Simulation summary

With PBEsol + dilute-defect thermodynamics, we obtain for calcium disilicide (R-3m) (0.2 atomic percent excess calcium) (remark: the same calculation in r2SCAN missed its lab check on diffusion in compounds; a lower path may exist) an Ea = E_f + Em for diffusion in the ab plane mediated by Ca antisite-vacancy pairs at 300 °C, effective value of 2.30 eV and an Ea = E_f + Em for diffusion in the ab plane mediated by Si antisite-vacancy pairs at 300 °C, effective value of 6.88 eV.